First-principles data

- trigonal Al2InSrAs (P3m1): rev-vdW-DF2 density of states N(E) averaged over approximately E_F ± 0.4 eV 0.379 states/eV per atom
- rhombohedral SnCdTe3 (R3m): r2SCAN density of states N(E) averaged over approximately E_F ± 0.4 eV 0.519 states/eV per atom
- δ′-NbN (P63/mmc): PBE density of states N(E) averaged over approximately E_F ± 0.4 eV 0.209 states/eV per atom
- cubic TaC: WC density of states N(E) averaged over approximately E_F ± 0.4 eV 0.318 states/eV per atom
- trigonal ordered Sn0.5Si1.5GeC (P3m1), Sb-for-Sn substitution, site fraction 1/4: r2SCAN+SOC density of states N(E) averaged over approximately E_F ± 0.4 eV 0.141 states/eV per atom
- tetragonal Al8Y3La (P-4m2), neutral La-on-Y antisite (next to 12 Al, 2 La and 2 Y), 24-atom supercell: PBEsol density of states N(E) averaged over approximately E_F ± 0.4 eV 0.528 states/eV per atom
- hexagonal MoW2TaS8 (P-6m2): TPSS density of states N(E) averaged over approximately E_F ± 0.4 eV 0.172 states/eV per atom
- Ta3C2N (R32): LAK density of states N(E) averaged over approximately E_F ± 0.4 eV 0.633 states/eV per atom, TaN–TaC mixing energy (P-6m2 endmembers as reference) -16.62 meV atom⁻¹